Calculated properties

GeTa2 in I4/mmm | r²SCAN | ρ_calc 14.16 g cm⁻³ | ΔE vs. competing phases 206 meV atom⁻¹ | E_coh per atom 6.78 eV atom⁻¹ | total DOS at the Fermi energy 0.39 per eV per atom
AlGaSb2 in R3m | r²SCAN | ρ_calc 4.84 g cm⁻³ | ΔE vs. competing phases 2 meV atom⁻¹ | E_coh per atom 3.13 eV atom⁻¹
AgCuCdSiS4 in I-4 | r²SCAN | ρ_calc 4.44 g cm⁻³ | ΔE vs. competing phases 11 meV atom⁻¹ | E_coh per atom 3.64 eV atom⁻¹
AgLa2Si3 in Fmmm | r²SCAN | ρ_calc 5.75 g cm⁻³ | ΔE vs. competing phases -42 meV atom⁻¹ | E_coh per atom 4.87 eV atom⁻¹ | total DOS at the Fermi energy 0.27 per eV per atom
Mn2Pd6Cu in Immm | r²SCAN | ρ_calc 10.30 g cm⁻³ | ΔE vs. competing phases 31 meV atom⁻¹ | E_coh per atom 4.20 eV atom⁻¹ | total DOS at the Fermi energy 0.40 per eV per atom
CdGeI4 in C2/m | r2SCAN+rVV10 | ρ_calc 5.37 g cm⁻³ | ΔE vs. competing phases 5 meV atom⁻¹ | E_coh per atom 2.37 eV atom⁻¹
Ga11MgNb18 in C2 | r²SCAN | ρ_calc 8.08 g cm⁻³ | ΔE vs. competing phases 48 meV atom⁻¹ | E_coh per atom 5.32 eV atom⁻¹ | total DOS at the Fermi energy 0.40 per eV per atom
CaHgO2 in R-3m | r²SCAN | ρ_calc 6.57 g cm⁻³ | ΔE vs. competing phases -111 meV atom⁻¹ | E_coh per atom 3.97 eV atom⁻¹
In3Pt2 in P-3m1 | r²SCAN | ρ_calc 12.12 g cm⁻³ | ΔE vs. competing phases 14 meV atom⁻¹ | E_coh per atom 4.30 eV atom⁻¹ | total DOS at the Fermi energy 0.21 per eV per atom
defect chalcopyrite Al2CdTe4 in I-4 | r2SCAN+rVV10 | ρ_calc 4.97 g cm⁻³ | ΔE vs. competing phases -26 meV atom⁻¹ | E_coh per atom 3.25 eV atom⁻¹; vs expt.: density 5.1 g/cm³ (defect chalcopyrite (uncertain))
Mn6Ni16As7 in Fm-3m | r²SCAN | ρ_calc 8.33 g cm⁻³ | ΔE vs. competing phases 4 meV atom⁻¹ | E_coh per atom 4.23 eV atom⁻¹ | total DOS at the Fermi energy 0.42 per eV per atom
NbO16Zr7 in P1 | r²SCAN | ρ_calc 6.05 g cm⁻³ | ΔE vs. competing phases 38 meV atom⁻¹ | E_coh per atom 7.41 eV atom⁻¹
GeScZn2 in P4/mmm | r2SCAN+rVV10 | ρ_calc 6.39 g cm⁻³ | ΔE vs. competing phases 34 meV atom⁻¹ | E_coh per atom 3.36 eV atom⁻¹ | total DOS at the Fermi energy 0.26 per eV per atom
C6H4B2N2SeCl6 in C2/c | r2SCAN+rVV10 | ρ_calc 2.10 g cm⁻³ | ΔE vs. competing phases 192 meV atom⁻¹ | E_coh per atom 4.65 eV atom⁻¹
Cu5GePd4 in P4/m | r²SCAN | ρ_calc 10.30 g cm⁻³ | ΔE vs. competing phases 37 meV atom⁻¹ | E_coh per atom 4.17 eV atom⁻¹ | total DOS at the Fermi energy 0.28 per eV per atom
Co25Ni4 in I-43m | r²SCAN | ρ_calc 9.01 g cm⁻³ | ΔE vs. competing phases 72 meV atom⁻¹ | E_coh per atom 4.66 eV atom⁻¹ | total DOS at the Fermi energy 0.96 per eV per atom
MgS5Zn4 in I-4 | r2SCAN+rVV10 | ρ_calc 3.71 g cm⁻³ | ΔE vs. competing phases 20 meV atom⁻¹ | E_coh per atom 3.49 eV atom⁻¹
Ge3Te4 in R-3m | r2SCAN+rVV10 | ρ_calc 6.35 g cm⁻³ | ΔE vs. competing phases 30 meV atom⁻¹ | total DOS at the Fermi energy 0.59 per eV per atom
Fe3Ge in Fm-3m | r²SCAN | ρ_calc 8.38 g cm⁻³ | ΔE vs. competing phases 65 meV atom⁻¹ | E_coh per atom 4.48 eV atom⁻¹ | total DOS at the Fermi energy 0.71 per eV per atom
Al3Fe8 in R-3m | r²SCAN | ρ_calc 6.54 g cm⁻³ | ΔE vs. competing phases 58 meV atom⁻¹ | E_coh per atom 4.51 eV atom⁻¹ | total DOS at the Fermi energy 1.06 per eV per atom
Ga2Sb2Y5 in Cmce | r²SCAN | ρ_calc 5.69 g cm⁻³ | ΔE vs. competing phases -24 meV atom⁻¹ | E_coh per atom 4.50 eV atom⁻¹ | total DOS at the Fermi energy 0.33 per eV per atom
Mn3Ni12W in Im-3m | r²SCAN | ρ_calc 9.67 g cm⁻³ | ΔE vs. competing phases 8 meV atom⁻¹ | E_coh per atom 4.75 eV atom⁻¹ | total DOS at the Fermi energy 0.73 per eV per atom
AlTi4N3 in P63/mmc | GGA-PBEsol | ρ_calc 4.89 g cm⁻³ | ΔE vs. competing phases -22 meV atom⁻¹ | total DOS at the Fermi energy 0.15 per eV per atom; vs expt.: density 4.7 g/cm³ (413 MAX phase)
Fe5Zn3 in Cmmm | r²SCAN | ρ_calc 7.99 g cm⁻³ | ΔE vs. competing phases 21 meV atom⁻¹ | E_coh per atom 3.46 eV atom⁻¹ | total DOS at the Fermi energy 0.49 per eV per atom